Simulation summary

Si2H6 adsorbed on bare Co(0001), coverage 1.19 per nm², intact | r2SCAN+rVV10 (remark: partly dissociated, with a bond stretched by over 18%; at best metastable, as a reacted form is lower in r2SCAN+rVV10) | shortest bond from adsorbate Si to surface Co 2.23 Å | shortest bond from adsorbate H to surface Co 1.60 Å | largest change in Si-Si bond length on adsorption 0.590 Å | largest change in Si-H bond length on adsorption 0.263 Å